Calculated properties

Within r2SCAN+SOC, Ca$_2$Pd$_4$AgSb$_3$ (space group P$\bar{4}$m2, tetragonal) is found to have an electronic density of states near the Fermi level (within about 0.4 eV) of 0.416 states/eV per atom.

ordered MgS$_{0.5}$Te$_{0.5}$ (space group R3m, rhombohedral) was studied in DFT-HSE06, where its atomic volume equals 27.8 Å³/atom.

A (110) slab of ordered CoGa$_{0.2}$Al$_{0.8}$ (space group P4/mmm, tetragonal) (thickness t = 4.0 Å) was studied in DFT-PBEsol, where its total magnetic moment per atom equals 0.30 μ_B/atom.

Within DFT (LDA), Y$_3$Si$_2$ (space group P4/mbm, tetragonal) is found to have an E$_{form}$ of -0.79 eV atom⁻¹.

A neutral Si-on-Sn antisite in GeSi3C3Sn (space group C2) (32-atom cell, from the pure elements) was studied in mBEEF (remark: doubtful: it includes the strain energy of another functional's geometry), where its formation energy equals -1.11 eV.

Within DFT-HSE06, a tin substitutional on germanium (next to 2 Ge and 2 Si) in ordered Si$_{0.5}$Ge$_{0.5}$ (space group P$\bar{4}$m2, tetragonal) (1 of 32 replaced) is found to have a substitution energy E$_{sub}$ of 0.46 eV.

Within r2SCAN-L, a neutral Ti vacancy in TiNi4Au (space group F-43m) (24-atom cell) is found to have an electronic density of states near the Fermi level (within about 0.4 eV) of 1.054 states/eV per atom.

A neutral ruthenium vacancy in Zr$_6$RuIn (space group R$\bar{3}$, rhombohedral) (32 atoms per supercell) was studied in HISS, where its electronic density of states near the Fermi level (within about 0.4 eV) equals 0.689 states/eV per atom.

Within DFT-r2SCAN, a tellurium substitutional on arsenic (site 5 of 6) in Ga$_2$AlB$_3$As$_6$ (space group P1, triclinic) (1 of 24 replaced) is found to have a substitution energy E$_{sub}$ of 1.71 eV.

Pt$_3$Ag (space group P$\bar{6}$m2, hexagonal) was studied in v2-sregTM, where its electronic density of states near the Fermi level (within about 0.4 eV) equals 1.086 states/eV per atom.

Within PET-MAD-S 1.6 (machine-learned potential), neutral copper on the indium site in InCu$_3$O$_2$ (space group Ibam, orthorhombic) (36-atom cell, chemical potentials of the pure elements) is found to have a formation energy of 0.57 eV.

A (010) slab of Ca$_4$AuSnN$_2$ (space group Amm2, orthorhombic) (thickness t = 8.7 Å) was studied in optB88-vdW, where its electronic density of states near the Fermi level (within about 0.2 eV) equals 0.486 states/eV per atom.

Within r2SCAN+rVV10, a (110) slab of V$_3$Cr$_5$ (space group P4/mmm, tetragonal) (thickness t = 10.1 Å) is found to have a surface energy σ of 3.63 J m⁻².

A neutral Hf vacancy (14-fold site) in Hf3Co (space group Cmcm) (24-atom cell) was studied in DFT-HSE06, where its electronic density of states near the Fermi level (within about 0.4 eV) equals 0.837 states/eV per atom.

A phosphorus substitutional on sulfur (next to 4 Ag and 2 Y) in CaYAgS$_3$ (space group C2/m, monoclinic) (1 of 18 replaced) was studied in SOGGA, where its substitution energy E$_{sub}$ equals 1.46 eV.

In substituting for Sn (site 2 of 4) in Au5GaSn4 (space group P1) (1 in 12) was studied in DFT-PBEsol, where its substitution energy E$_{sub}$ equals -0.02 eV.

ordered Zr$_{0.5}$Ti$_{0.5}$MoGe (space group Pmn2$_1$, orthorhombic) was studied in mBEEF (remark: doubtful: it includes the strain energy of another functional's geometry), where its energy relative to the composition-weighted average of ZrMoGe and TiMoGe in their Pnma forms equals 12.09 meV/atom.

A (010) slab of CuGaSTe (space group Cc, monoclinic) (thickness t = 4.0 Å) was studied in DFT-r2SCAN, where its ionization potential (IP) equals 5.57 eV.

A (001) slab of NiWO$_4$ (space group P2$_1$/c, monoclinic) (thickness t = 7.5 Å) was studied in HSEsol, where its largest local magnetic moment (spin contribution) equals 1.717 μ_B.

Within r2SCAN-L, La substituting for V in rutile VO2 (space group P42/mnm) (1 in 8) (remark: doubtful: it includes the strain energy of another functional's geometry) is found to have a substitution energy E$_{sub}$ of -0.73 eV.

A neutral iron vacancy in FeBiO$_4$ (space group Cmmm, orthorhombic) (24-atom cell, chemical potentials of the pure elements) was studied in DFT-PBEsol, where its formation energy equals 5.32 eV.

P substituting for S (next to 1 Cu and 3 In) in CuInS2 (space group R3m) (1 in 14) was studied in r2SCAN+SOC, where its substitution energy E$_{sub}$ equals 0.36 eV.

A (110) slab of Pt$_3$Ag$_2$ (space group I4/mmm, tetragonal) (thickness t = 5.9 Å) was studied in EAM (force field), where its surface energy σ equals 1.70 J m⁻².

Within PET-MAD-S 1.6 (machine-learned potential), Zr$_5$ScSn$_2$ (space group I4/mmm, tetragonal) is found to have a v$_t$ (polycrystal) of 2.350 km/s and a Debye temperature derived from elastic moduli of 278.8 K.

A (010) slab of RaMg$_2$S$_3$ (space group Immm, orthorhombic) (thickness t = 5.2 Å) was studied in HLE16, where its ionization potential (IP) equals 6.35 eV.

thortveitite-type Y$_2$Si$_2$O$_7$ was studied in evGW0@r2SCAN, where its computed width of the largest electronic gap close to E$_F$ equals 7.268 eV and its computed energy gap between occupied and unoccupied states equals 7.268 eV.

Sc$_5$PdNi$_4$ (space group P4/mmm, tetragonal) was studied in BEEF-vdW, where its electronic density of states near the Fermi level (within about 0.2 eV) equals 0.688 states/eV per atom.

Within PET-OMAD-S (machine-learned potential), Hf2Ta2C3 (space group R3m) is found to have a bulk elastic modulus of 213 GPa.

Al$_4$In$_2$N$_5$As (space group P1, triclinic) was studied in DFT-PBEsol, where its atomic volume equals 13.5 Å³/atom.

A neutral niobium vacancy (site 4 of 5) in Nb$_{12}$Pd$_3$In (space group Pmmm, orthorhombic) (32-atom cell, chemical potentials of the pure elements) was studied in DFT-PBEsol, where its formation energy equals 2.45 eV.

Within BLYP+D3, a gallium substitutional on zinc in CdSnZnO$_3$ (space group P2$_1$/m, monoclinic) (1 of 4 replaced) is found to have a substitution energy E$_{sub}$ of -0.37 eV.

A neutral S vacancy (next to 2 Al, 1 Cd and 1 Cu) in CuCdAlS3 (space group Cm) (36-atom cell, from the pure elements) was studied in DFT-PBEsol, where its formation energy equals 3.52 eV.